1. ordered In0.5Ga0.5S0.5Se0.5, 2D slab, -0.5% biaxial strain in its plane: r²SCAN (remark: doubtful) ionization potential 6.04 eV
2. Al2C3Cs3Nb in P-62m: PBE lattice constant a 6.182 Å, lattice constant c 6.235 Å, density 4.680 g/cm³, mean distance to the nearest neighbour 2.557 Å, shortest distance from C to its first shell of neighbours 2.045 Å, longest distance from C to its first shell of neighbours 2.092 Å
3. AlO3Sc in R32: SevenNet-0 (machine-learned potential) (remark: without LO-TO splitting) highest zone-center phonon frequency 658 cm⁻¹
4. rock-salt AlAs in Fm-3m: LAK density of states within about 0.2 eV of the Fermi level 0.353 states/eV per atom, mean Fermi velocity 7.440 10⁵ m/s
5. CrHfN3Ti in Imm2, +2% biaxial strain in the (001) plane, other dimensions held: rSCAN density of states within about 0.2 eV of the Fermi level 0.310 states/eV per atom, spin polarisation near the Fermi level -26.48 %, largest spin moment on one atom 2.812 μB
6. CGeSi4 in Imm2, -3% uniaxial strain along [100]: SevenNet-l3i5 (machine-learned potential) (remark: doubtful: it relaxed to a cell whose proportions differ from the given one's by over 8%) volume 17.0 Å³ per atom
7. Cd5Zn5S2Te8 in Cm, +1% biaxial strain in the (100) plane: PBEsol hole mass (harmonic mean over directions) 0.173 m_e, energy relative to the unstrained cell 1.549 meV/atom, mean in-plane stress, positive in tension 0.844 GPa
8. GeNi in F-43m: LDA (VWN) (remark: doubtful: it includes the strain energy of another functional's geometry) energy relative to the Pnma structure 692.0 meV/atom
9. AlLi2Ti in Fm-3m: PBEsol elastic Debye temperature 592.3 K
10. Bi2SiZn in P4/mmm: PBEsol lattice constant a 3.657 Å, lattice constant c 6.912 Å, density 9.188 g/cm³, mean distance to the nearest neighbour 3.096 Å
11. GdKSeTe in R3m: MACE-MPA-0+D3(BJ) (machine-learned potential) (remark: without LO-TO splitting) highest zone-center phonon frequency 156 cm⁻¹
12. GaSe, sheet, -1.2% biaxial strain in its plane: HSE06@PBE computed smallest direct gap 3.415 eV
13. Al2InO6Sc in R3: PBEsol formation energy -2.86 eV per atom
14. CaCo5HfNi5 in Cmm2, -1.2% uniaxial strain along [010]: LDA volume 12.2 Å³ per atom
15. AgCo2Ni in P3m1, -1% uniaxial strain along [0001]: EAM (force field) volume 12.7 Å³ per atom
16. NiWZr in Imma, spins alternating (110) planes: PBE computed band gap 0.00 eV